Computed values

According to r2SCAN meta-GGA, a Ga atom (bonded to 5 O; 2.51 Å from the defect) at an O vacancy holding two H (charge +2; as one H on metal and a hydroxyl; the missing O was bonded to 1 In and 2 Ga; nearest metals Ga at 2.0 Å, In at 2.0 Å, Ga at 2.5 Å, Zn at 3.5 Å and Ga at 3.5 Å) in amorphous phase of In-Ga-Zn-O with 2:3:1 cation stoichiometry (remark: not checked against measurements; a learned potential made the glass; without the cell's charged background, about 0.2 eV higher per unit of positive charge; with the core hole its sign may differ) has an initial-state chemical shift of the Ga 1s binding energy from its mean in the defect-free film of -0.10 eV and a Ga 1s binding energy shift without final-state effects, relative to the same atom in the absence of the defect of 0.41 eV.

At the r2SCAN meta-GGA level, a Ga atom (bonded to 4 O; 3.67 Å from the defect) at interstitial H (charge +1; as a hydroxyl; nearest metals Ga at 2.4 Å, Ga at 2.5 Å, Ga at 2.7 Å, Ga at 3.1 Å and Ga at 3.3 Å) in amorphous Ga2O3 (remark: not checked against measurements; a learned potential made the glass; includes a lasting rearrangement of the glass; without the cell's charged background, about 0.2 eV higher per unit of positive charge; with the core hole its sign may differ) shows an initial-state chemical shift of the Ga 1s binding energy from its mean in the defect-free film of -0.10 eV and a Ga 1s binding energy shift without final-state effects, relative to the same atom in the absence of the defect of -0.34 eV.

According to r2SCAN meta-GGA, a Ga atom (bonded to 4 O; 3.63 Å from the defect) at interstitial H (charge +1; as a hydroxyl; nearest metals Ga at 2.3 Å, Zn at 2.4 Å, Ga at 3.3 Å, Zn at 3.3 Å and Zn at 3.4 Å) in amorphous phase of In-Ga-Zn-O with 1:3:2 cation stoichiometry (remark: not checked against measurements; a learned potential made the glass; without the cell's charged background, about 0.2 eV higher per unit of positive charge; with the core hole its sign may differ) has an initial-state chemical shift of the Ga 1s binding energy from its mean in the defect-free film of -0.10 eV and a Ga 1s binding energy shift without final-state effects, relative to the same atom in the absence of the defect of 0.00 eV.

At the r2SCAN meta-GGA level, a Ga atom (bonded to 4 O; 3.87 Å from the defect) at interstitial H (charge +1; as a hydroxyl; nearest metals Zn at 2.3 Å, Zn at 2.4 Å, Zn at 2.5 Å, In at 2.5 Å and In at 2.7 Å) in amorphous InGaZnO4 (remark: not checked against measurements; a learned potential made the glass; without the cell's charged background, about 0.2 eV higher per unit of positive charge; with the core hole its sign may differ) shows an initial-state chemical shift of the Ga 1s binding energy from its mean in the defect-free film of -0.40 eV and a Ga 1s binding energy shift without final-state effects, relative to the same atom in the absence of the defect of 0.01 eV.

At the r2SCAN meta-GGA level, a Ga atom (bonded to 4 O; 3.07 Å from the defect) at interstitial H (charge +1; as a hydroxyl; nearest metals Ga at 2.4 Å, Ga at 2.5 Å, In at 2.5 Å, In at 2.6 Å and Ga at 3.1 Å) in amorphous InGaO_x (In/Ga = 1/1) (remark: not checked against measurements; a learned potential made the glass; without the cell's charged background, about 0.2 eV higher per unit of positive charge; with the core hole its sign may differ) shows an initial-state chemical shift of the Ga 1s binding energy from its mean in the defect-free film of 0.03 eV and a Ga 1s binding energy shift without final-state effects, relative to the same atom in the absence of the defect of 0.15 eV.

At the r2SCAN meta-GGA level, a Ga atom (bonded to 4 O; 3.66 Å from the defect) at an O vacancy (charge +2; the missing O was bonded to 1 In and 2 Ga; nearest metals Ga at 2.6 Å, In at 2.7 Å, Ga at 3.1 Å, Ga at 3.3 Å and Zn at 3.4 Å) in amorphous phase of In-Ga-Zn-O with 1:4:1 cation stoichiometry (remark: not checked against measurements; a learned potential made the glass; includes a lasting rearrangement of the glass; without the cell's charged background, about 0.2 eV higher per unit of positive charge; with the core hole its sign may differ) shows an initial-state chemical shift of the Ga 1s binding energy from its mean in the defect-free film of -0.03 eV and a Ga 1s binding energy shift without final-state effects, relative to the same atom in the absence of the defect of -0.05 eV.

According to r2SCAN meta-GGA, a Ga atom (bonded to 6 O; 3.73 Å from the defect) at an O vacancy holding one H (charge +1; as H on metal; the missing O was bonded to 1 In, 1 Ga and 2 Zn; nearest metals Zn at 1.9 Å, Zn at 1.9 Å, In at 2.3 Å, Ga at 2.9 Å and Ga at 3.6 Å) in amorphous In-Ga-Zn oxide (In:Ga:Zn = 1:1:2) (remark: not checked against measurements; a learned potential made the glass; without the cell's charged background, about 0.2 eV higher per unit of positive charge; with the core hole its sign may differ) has an initial-state chemical shift of the Ga 1s binding energy from its mean in the defect-free film of -0.58 eV and a Ga 1s binding energy shift without final-state effects, relative to the same atom in the absence of the defect of 0.17 eV.

According to r2SCAN meta-GGA, a Ga atom (with a share of the trapped electrons; neighbours O at 1.85, 1.88 and 1.90 Å; nearest metal In at 2.55 Å; 1.7 Å from the defect) at an O vacancy (charge 0; the missing O was bonded to 1 In, 1 Ga and 2 Zn; nearest metals Ga at 1.7 Å, In at 1.9 Å, Zn at 2.4 Å, Zn at 2.9 Å and Zn at 2.9 Å) in amorphous In-Ga-Zn oxide (In:Ga:Zn = 3:1:2) (remark: not checked against measurements; a learned potential made the glass; includes a lasting rearrangement of the glass; with the core hole its sign may differ) has an initial-state chemical shift of the Ga 1s binding energy from its mean in the defect-free film of 0.31 eV and a Ga 1s binding energy shift without final-state effects, relative to the same atom in the absence of the defect of 0.26 eV.